{"formula": "amorphous SiO2 bearing OH, reconstructed and then loaded with 5.5 HF per square nanometre", "case": "recoil ejection of SiF3 from the surface, one run with SiF3 recoiling as a unit at an initial 23.74 eV along the outward normal, bound to the surface by 2 Si–O bonds, its Si starting 1.77 Å below the uppermost atom, 1.45 nm² supercell at 0 K", "xc": "r2SCAN molecular dynamics", "remark": "a learned potential made the glass", "magnetic moment summed over the atomic spheres of the SiF3 at 69.27 fs [Bohr magnetons]": 0.28, "magnetic moment summed over the atomic spheres of the SiF3 at 84.94 fs [Bohr magnetons]": 0.36, "magnetic moment summed over the atomic spheres of the SiF3 at 101.28 fs [Bohr magnetons]": 0.47, "magnetic moment summed over the atomic spheres of the SiF3 at 117.78 fs [Bohr magnetons]": 0.50}